Crystal, Symmetry, Case, experiment, Theory, Remark, Result
Ba3Nb4O12, "Im-3m, no. 229", -, -, DFT-r2SCAN, -, formation energy -3.11 eV per atom
Sr2BiFeS5, "Pnma, no. 62", -, -, r²SCAN+rVV10, -, bulk modulus 43 GPa
Hf4Al3, "P6/mmm, no. 191", -, -, RPBE, -, adsorption energy of H by RPBE -0.85 eV
HgGa4As4S, Cm, "(30-2) surface, against: water", -, "band alignment (HSE06, as a correction to r²SCAN+rVV10)", a learned potential puts a cut that couldn't be used 0.06 J/m² lower, margin for making hydrogen at pH 7 by HSE06 -0.23 eV; margin for making oxygen at pH 7 by HSE06 0.19 eV; limiting margin for splitting neutral water by HSE06 at the most stable face -0.23 eV
Ti3GeN2, P63/mmc, dilute H solute, -, DFT-r2SCAN, -, heat of solution of H on N's site 0.31 eV; heat of solution of H on N's site at saturation 0.51 eV; change of volume by one atom of H on N's site 0.8 Å³
ordered Mg0.75Hg0.25S (210), "P-43m, no. 215", -, -, r²SCAN+rVV10, -, surface energy 0.88 J/m²
La3Co2Sn7, "Cmmm, no. 65", -, -, r²SCAN+rVV10, -, net magnetic moment 0.11 μB per atom
tetragonal BaO2, I4/mmm, -, -, DFT-HSE06, -, theoretical least direct gap 3.82 eV
α-V2O5 (001), -, on: anion, -, r²SCAN+U, -, adsorption energy of H on an anion -0.64 eV
KBiW2O8, C2/c, -, density 7.57 g/cm³ (single crystal), DFT-r2SCAN, -, density 7.46 g/cm³; energy above competing phases -13 meV/atom; cohesive energy 5.67 eV/atom
ordered Ta0.5Nb0.5O2, "C2/m, no. 12", "neutral Nb vacancy, under niobium-rich conditions", -, DFT-r2SCAN, -, formation energy 1.78 eV
Li6Pt2Sn, "R-3m, no. 166", -, -, DFT-r2SCAN, -, net magnetic moment 0.00 μB per atom
Na2TeO3, P21/c, -, -, "the study of doping limits (r²SCAN, against HSE06's band edges)", -, n-type doping limit below the conduction-band bottom 0.97 eV; p-type doping limit above the valence-band top 0.44 eV
Ca3N2, "Ia-3, no. 206", -, "density 2.63 g/cm³ (cubic, X-ray)", DFT-r2SCAN, -, density 2.66 g/cm³; energy above competing phases -63 meV/atom; cohesive energy 4.12 eV/atom
BaLa2Mn6Si6, I4/mmm, -, -, DFT-r2SCAN, -, density 5.18 g/cm³; energy above competing phases 11 meV/atom; cohesive energy 4.37 eV/atom; states at Fermi level 0.38 per eV per atom
Sr2CdWO6, P21/c, (010) surface, -, r²SCAN+rVV10, -, surface energy 1.21 J/m²
ordered Ga0.5Al1.5O3, "P-1, no. 2", Ga-on-Al antisite defect, -, "r²SCAN, against HSE06's band edges", -, "defect's donor level, below the conduction-band bottom 5.04 eV; defect's deepest level, from the nearer band edge 0.72 eV"
Ba2Ca2P2O, I4/mmm, -, -, r²SCAN+rVV10, -, shear modulus 36 GPa; Young's modulus 88 GPa
stannite CuZn2InSe4, -, -, -, r²SCAN+rVV10, -, shear modulus 26 GPa; Young's modulus 69 GPa
Re3Co, "P63/mmc, no. 194", -, -, DFT-r2SCAN, -, net magnetic moment 0.17 μB per atom
CoGa7Mo8O32, "Fmm2, no. 42", -, -, r²SCAN+U, -, volume 10.5 Å³ per atom
VHSe2, "P63/mmc, no. 194", -, -, r²SCAN+rVV10, -, net magnetic moment 0.00 μB per atom
SrTb2O4, "Pnma, no. 62", -, -, DFT-r2SCAN, -, shear modulus 66 GPa; Young's modulus 168 GPa
Sm2Mg2Zn15 (0001), "R-3m, no. 166", -, -, DFT-r2SCAN, "on the SmZn3 side of (0001), next to Sm and Zn", barrier to splitting adsorbed N2 in r2SCAN 1.46 eV; barrier to splitting gaseous N2 in r2SCAN 1.01 eV; transition-state energy for splitting N2 in r2SCAN 1.005 eV